DFT results

With DFT (r2SCAN), we obtain for Cs2AuI (Cmcm) an E$_{form}$ of -1.10 eV atom⁻¹.
Calculations on MoZnB$_4$ (#71) with BEEF-vdW yield an E$_{form}$ of 0.00 eV atom⁻¹.
Calculations on ScAl3C3 (P63/mmc) with PET-MAD-S 1.6 (machine-learned potential) yield an E$_{form}$ of -0.53 eV atom⁻¹.
With hybrid DFT (HSE06), we obtain for VRh (#123) an E$_{form}$ of -0.47 eV atom⁻¹.
With hybrid DFT (HSE06), we obtain for CaCu$_4$Sn (#216) an E$_{form}$ of -0.24 eV atom⁻¹.
Calculations on Y$_2$Pt$_6$B (#225) with SevenNet-l3i5 (machine-learned potential) yield an E$_{form}$ of -0.99 eV atom⁻¹.
Calculations on CdHgZn$_2$S$_4$ (#160) with hybrid DFT (HSE06) yield an E$_{form}$ of -0.71 eV atom⁻¹.
With DFT-PBEsol, we obtain for GaB$_2$P$_2$Sb (#156) an E$_{form}$ of 0.04 eV atom⁻¹.
With DFT (r2SCAN), we obtain for SrSc$_2$Se$_4$ (#227) an E$_{form}$ of -1.98 eV atom⁻¹.
Calculations on NbMo$_5$ (#123) with hybrid DFT (HSE06) (remark: doubtful: it includes the strain energy of another functional's geometry) yield an E$_{form}$ of -0.07 eV atom⁻¹.
Calculations on AlB2-type MnB$_2$ (#191) with optPBE-vdW yield an E$_{form}$ of -0.29 eV atom⁻¹. As measured, it has a formation enthalpy of -94.1 kJ/mol (hexagonal, 298.15 K).
Calculations on K$_2$GeH$_6$ (#225) with DFT-PBEsol yield an E$_{form}$ of -0.05 eV atom⁻¹.
Calculations on HfSnS$_2$Te$_2$ (#156) with hybrid DFT (HSE06) (remark: doubtful: it includes the strain energy of another functional's geometry) yield an E$_{form}$ of -0.76 eV atom⁻¹.
Calculations on K$_2$ZrTeO$_6$ (#225) with SevenNet-0 (machine-learned potential) yield an E$_{form}$ of -2.06 eV atom⁻¹.
With PET-MAD-S 1.6 (machine-learned potential), we obtain for KCdIrH$_6$ (#216) an E$_{form}$ of -0.17 eV atom⁻¹.
Calculations on InGaAl4N4P2 (Cm) with DFT (LDA) (remark: doubtful: it includes the strain energy of another functional's geometry) yield an E$_{form}$ of -0.71 eV atom⁻¹.
With DFT-PBEsol, we obtain for CsPN$_2$ (#227) (remark: doubtful) an E$_{form}$ of -0.58 eV atom⁻¹.
Calculations on MnFe$_2$Ni (#139) with MACE-MPA-0 (machine-learned potential) yield an E$_{form}$ of 0.02 eV atom⁻¹.
Calculations on BaSrCdTeO6 (Cm) with DFT-PBEsol yield an E$_{form}$ of -2.01 eV atom⁻¹.
With DFT (LDA), we obtain for NaLiCa$_2$AsP (#25) (superlattice period 1 + 1) (remark: doubtful: it includes the strain energy of another functional's geometry) an E$_{form}$ of -0.93 eV atom⁻¹.
With HSE06+D3(BJ), we obtain for In$_2$Ga$_2$SSe$_3$ (#6) an E$_{form}$ of -0.65 eV atom⁻¹.
Calculations on Be$_2$SnPbSb$_4$ (#82) with PET-OMAD-S (machine-learned potential) yield an E$_{form}$ of 0.09 eV atom⁻¹.
With AM05, we obtain for ZnAu$_2$Al (#123) an E$_{form}$ of -0.30 eV atom⁻¹.
With hybrid DFT (HSE06), we obtain for CaZnGa2 (R-3m) an E$_{form}$ of -0.31 eV atom⁻¹.